First-principles data

Calculations on ordered Al0.75Ga0.25O (C2, monoclinic) with r²SCAN yield a volume per atom of 12.8 Å3/atom. Calculations on barium nickelate (BaNiO3) (P63mc, hexagonal) (+1.6% uniaxial strain parallel to [1-100]) with HISS+SOC yield a calculated band gap of 3.70 eV. With WC, we obtain for Sn3PbGe4Si4 (P1) (remark: doubtful: it includes the strain energy of another functional's geometry) a ΔEf of 0.12 eV per atom. Calculations on Ca2Pd2Zn (Immm, orthorhombic) with rev-vdW-DF2 yield a density of states within about 0.2 eV of the Fermi energy of 0.395 states/eV per atom. With DD-RSH-CAM+SOC, we obtain for Sr4Sb2O (I4mm, tetragonal) a calculated band gap of 1.52 eV. With HSE, we obtain for LaY2InN (P4/mmm, tetragonal) a calculated band gap of 0.00 eV. With PET-MAD-S 1.6 (machine-learned potential), we obtain for sodium hexafluorostannate (Na2SnF6) (P-31m, trigonal) a lowest zone-center optical phonon frequency (negative if imaginary) of 57.89 cm-1. Calculations on TaZnAl2 (P4/mmm, tetragonal) with GGA-PBEsol yield a second-order elastic constant C13 of 87.95 GPa, a second-order elastic constant C33 of 229.8 GPa, a second-order elastic constant C44 of 87.35 GPa, an intraband plasma frequency ωp (isotropic average) of 6.108 eV, a Drude ħω_p (ab-plane component) of 6.047 eV and a Drude plasma energy ħω_p along the c axis of 6.227 eV.